DFT results

Within DFT-PBEsol, InSH (P-6m2) is found to have an elastic constant C44 of -8.82 GPa.

NaLiNb2Te4 (#164) was studied in PET-OMat-S (machine-learned potential), where its elastic constant C44 equals 25.50 GPa, its ν_VRH equals 0.265, its longitudinal sound velocity vl (polycrystalline) equals 3.789 km s⁻¹, its transverse sound velocity vt of the polycrystalline aggregate equals 2.142 km s⁻¹ and its Debye temperature from elastic constants equals 243.9 K.

TiGeO4 (#82) was studied in MACE-MPA-0 (machine-learned potential), where its elastic constant C44 equals 6.82 GPa, its ν_VRH equals 0.230, its longitudinal sound velocity vl (polycrystalline) equals 3.617 km s⁻¹, its transverse sound velocity vt of the polycrystalline aggregate equals 2.141 km s⁻¹ and its Debye temperature from elastic constants equals 257.1 K.

Within MEAM (force field), Pt5Cu (#189) is found to have an elastic constant C44 of 54.36 GPa, a ν_VRH of 0.383, a longitudinal sound velocity vl (polycrystalline) of 4.148 km s⁻¹, a transverse sound velocity vt of the polycrystalline aggregate of 1.807 km s⁻¹ and a Debye temperature from elastic constants of 248.3 K.

MgMnRhPt (#216) was studied in DFT-HSE06, where its elastic constant C44 equals 94.98 GPa, its maximum spin magnetic moment on a single atom equals 4.317 Bohr magnetons, its ν_VRH equals 0.279, its longitudinal sound velocity vl (polycrystalline) equals 4.852 km s⁻¹, its transverse sound velocity vt of the polycrystalline aggregate equals 2.686 km s⁻¹ and its Debye temperature from elastic constants equals 362.1 K.

LaNiO6Br (P312) (on the lattice of LaNiO6I) was studied in DFT-HSE06, where its elastic constant C44 equals 43.05 GPa, its maximum spin magnetic moment on a single atom equals 1.744 Bohr magnetons, its ν_VRH equals 0.290, its longitudinal sound velocity vl (polycrystalline) equals 5.765 km s⁻¹, its transverse sound velocity vt of the polycrystalline aggregate equals 3.137 km s⁻¹ and its Debye temperature from elastic constants equals 438.7 K.

Within SevenNet-0 (machine-learned potential), AlSnO3 (P-31m) is found to have an elastic constant C44 of 7.34 GPa, a ν_VRH of 0.366, a longitudinal sound velocity vl (polycrystalline) of 5.510 km s⁻¹, a transverse sound velocity vt of the polycrystalline aggregate of 2.530 km s⁻¹ and a Debye temperature from elastic constants of 349.8 K.

Pb4Nb2O9 (#176) was studied in SevenNet-l3i5 (machine-learned potential), where its elastic constant C44 equals 7.77 GPa, its ν_VRH equals 0.415, its longitudinal sound velocity vl (polycrystalline) equals 3.624 km s⁻¹, its transverse sound velocity vt of the polycrystalline aggregate equals 1.383 km s⁻¹ and its Debye temperature from elastic constants equals 182.5 K.

SnHg2STe2 (#164) was studied in PET-OMat-S (machine-learned potential), where its elastic constant C44 equals 6.95 GPa, its ν_VRH equals 0.407, its longitudinal sound velocity vl (polycrystalline) equals 2.682 km s⁻¹, its transverse sound velocity vt of the polycrystalline aggregate equals 1.062 km s⁻¹ and its Debye temperature from elastic constants equals 118.5 K.

Within PET-OMat-S (machine-learned potential), FeIr4Ni4 (#139) is found to have an elastic constant C44 of 145.3 GPa, a ν_VRH of 0.286, a longitudinal sound velocity vl (polycrystalline) of 4.981 km s⁻¹, a transverse sound velocity vt of the polycrystalline aggregate of 2.728 km s⁻¹ and a Debye temperature from elastic constants of 388.4 K.

NaZnSeH (#166) was studied in PET-OMAD-S (machine-learned potential), where its elastic constant C44 equals 17.60 GPa, its ν_VRH equals 0.262, its longitudinal sound velocity vl (polycrystalline) equals 3.917 km s⁻¹, its transverse sound velocity vt of the polycrystalline aggregate equals 2.225 km s⁻¹ and its Debye temperature from elastic constants equals 280.6 K.

Ni3Si (#221) was studied in SG4, where its elastic constant C44 equals 149.7 GPa, its ν_VRH equals 0.287, its longitudinal sound velocity vl (polycrystalline) equals 6.980 km s⁻¹, its transverse sound velocity vt of the polycrystalline aggregate equals 3.818 km s⁻¹ and its Debye temperature from elastic constants equals 581.0 K.

Within SevenNet-l3i5 (machine-learned potential), TaCoAl (#189) is found to have an elastic constant C44 of 80.92 GPa, a ν_VRH of 0.422, a longitudinal sound velocity vl (polycrystalline) of 5.058 km s⁻¹, a transverse sound velocity vt of the polycrystalline aggregate of 1.857 km s⁻¹ and a Debye temperature from elastic constants of 259.1 K.

Rb2Sn2PBi (#156) was studied in SevenNet-l3i5 (machine-learned potential), where its elastic constant C44 equals 7.28 GPa, its ν_VRH equals 0.313, its longitudinal sound velocity vl (polycrystalline) equals 2.305 km s⁻¹, its transverse sound velocity vt of the polycrystalline aggregate equals 1.203 km s⁻¹ and its Debye temperature from elastic constants equals 120.1 K.

Within DFT-PBEsol, KTlBiH (#156) is found to have an elastic constant C44 of 10.10 GPa, a ν_VRH of 0.261, a longitudinal sound velocity vl (polycrystalline) of 2.195 km s⁻¹, a transverse sound velocity vt of the polycrystalline aggregate of 1.248 km s⁻¹ and a Debye temperature from elastic constants of 134.6 K.

Within PET-OMAD-S (machine-learned potential), Ca2Zn4S5Te (P3) is found to have an elastic constant C44 of 11.46 GPa, a ν_VRH of 0.380, a longitudinal sound velocity vl (polycrystalline) of 4.427 km s⁻¹, a transverse sound velocity vt of the polycrystalline aggregate of 1.947 km s⁻¹ and a Debye temperature from elastic constants of 227.6 K.

Li2BaCrO4 (#121) (fixed Li2SrCrO4 cell) was studied in SevenNet-l3i5 (machine-learned potential), where its elastic constant C44 equals 22.09 GPa, its ν_VRH equals 0.363, its longitudinal sound velocity vl (polycrystalline) equals 5.779 km s⁻¹, its transverse sound velocity vt of the polycrystalline aggregate equals 2.681 km s⁻¹ and its Debye temperature from elastic constants equals 390.9 K.

Pt4Cd3Al (I4/mmm) (on the lattice of Pt4Zn3Al) was studied in SevenNet-0 (machine-learned potential), where its elastic constant C44 equals 102.3 GPa, its ν_VRH equals 0.408, its longitudinal sound velocity vl (polycrystalline) equals 4.663 km s⁻¹, its transverse sound velocity vt of the polycrystalline aggregate equals 1.842 km s⁻¹ and its Debye temperature from elastic constants equals 253.2 K.

Within SevenNet-0 (machine-learned potential), BaSrSn2H12 (#166) is found to have an elastic constant C44 of 8.02 GPa, a ν_VRH of 0.329, a longitudinal sound velocity vl (polycrystalline) of 3.594 km s⁻¹, a transverse sound velocity vt of the polycrystalline aggregate of 1.816 km s⁻¹ and a Debye temperature from elastic constants of 259.0 K.

Within MACE-MPA-0 (machine-learned potential), CrNi6Bi (P4/mmm) is found to have an elastic constant C44 of 60.08 GPa, a ν_VRH of 0.322, a longitudinal sound velocity vl (polycrystalline) of 5.032 km s⁻¹, a transverse sound velocity vt of the polycrystalline aggregate of 2.579 km s⁻¹ and a Debye temperature from elastic constants of 369.8 K.

Within SevenNet-0 (machine-learned potential), TiPtNiZn (#119) (remark: doubtful: it relaxed to a cell whose proportions differ from the given one's by over 8%) is found to have an elastic constant C44 of 38.75 GPa, a ν_VRH of 0.428, a longitudinal sound velocity vl (polycrystalline) of 4.210 km s⁻¹, a transverse sound velocity vt of the polycrystalline aggregate of 1.490 km s⁻¹ and a Debye temperature from elastic constants of 209.2 K.

Within SevenNet-l3i5 (machine-learned potential), Ta8Mo (I4/mmm) is found to have an elastic constant C44 of 26.84 GPa, a ν_VRH of 0.431, a longitudinal sound velocity vl (polycrystalline) of 3.929 km s⁻¹, a transverse sound velocity vt of the polycrystalline aggregate of 1.363 km s⁻¹ and a Debye temperature from elastic constants of 176.0 K.

Pt5CuP (#123) was studied in PET-MAD-S 1.6 (machine-learned potential), where its elastic constant C44 equals 64.29 GPa, its ν_VRH equals 0.339, its longitudinal sound velocity vl (polycrystalline) equals 4.246 km s⁻¹, its transverse sound velocity vt of the polycrystalline aggregate equals 2.094 km s⁻¹ and its Debye temperature from elastic constants equals 285.1 K.

Within SevenNet-0 (machine-learned potential), Sc5CoGa4 (#123) is found to have an elastic constant C44 of 21.83 GPa, a ν_VRH of 0.406, a longitudinal sound velocity vl (polycrystalline) of 4.348 km s⁻¹, a transverse sound velocity vt of the polycrystalline aggregate of 1.726 km s⁻¹ and a Debye temperature from elastic constants of 220.4 K.

LaIr2AsSi (#107) was studied in PET-OMat-S (machine-learned potential), where its elastic constant C44 equals 69.30 GPa, its ν_VRH equals 0.261, its longitudinal sound velocity vl (polycrystalline) equals 4.512 km s⁻¹, its transverse sound velocity vt of the polycrystalline aggregate equals 2.567 km s⁻¹ and its Debye temperature from elastic constants equals 322.5 K.

Within MACE-MPA-0 (machine-learned potential), Y2Pt3PdGa2 (#156) is found to have an elastic constant C44 of 47.47 GPa, a ν_VRH of 0.324, a longitudinal sound velocity vl (polycrystalline) of 4.031 km s⁻¹, a transverse sound velocity vt of the polycrystalline aggregate of 2.057 km s⁻¹ and a Debye temperature from elastic constants of 256.4 K.

Within DFT-PBEsol, Ta2Ni (#139) is found to have an elastic constant C44 of 65.30 GPa.

FePd2Au (#166) was studied in EAM (force field), where its elastic constant C44 equals 39.58 GPa, its ν_VRH equals 0.381, its longitudinal sound velocity vl (polycrystalline) equals 4.198 km s⁻¹, its transverse sound velocity vt of the polycrystalline aggregate equals 1.840 km s⁻¹ and its Debye temperature from elastic constants equals 253.0 K.

MgCd2Zn3S6 (#156) (P3m1 ordering, 21% unlike pairs) was studied in PET-MAD-S 1.6+D3(BJ) (machine-learned potential), where its elastic constant C44 equals 17.77 GPa, its highest Γ-point phonon frequency of the simulation cell equals 415.6 cm⁻¹, its energy measured from that of the P3m1 ordering with an unlike-pair fraction of 14% equals 1.476 meV/atom, its ν_VRH equals 0.350, its longitudinal sound velocity vl (polycrystalline) equals 4.893 km s⁻¹ and its transverse sound velocity vt of the polycrystalline aggregate equals 2.353 km s⁻¹.

PtAl (#194) was studied in PET-OMat-S (machine-learned potential), where its elastic constant C44 equals 70.53 GPa and its ν_VRH equals 0.412.

Sc4Ir2Tl (#166) was studied in PET-OMAD-S (machine-learned potential), where its elastic constant C44 equals 50.05 GPa, its ν_VRH equals 0.352, its longitudinal sound velocity vl (polycrystalline) equals 4.159 km s⁻¹, its transverse sound velocity vt of the polycrystalline aggregate equals 1.985 km s⁻¹ and its Debye temperature from elastic constants equals 246.4 K.

MnAl5 (P-62m) was studied in SevenNet-0 (machine-learned potential), where its elastic constant C44 equals 28.97 GPa, its ν_VRH equals 0.337, its longitudinal sound velocity vl (polycrystalline) equals 5.774 km s⁻¹, its transverse sound velocity vt of the polycrystalline aggregate equals 2.861 km s⁻¹ and its Debye temperature from elastic constants equals 388.5 K.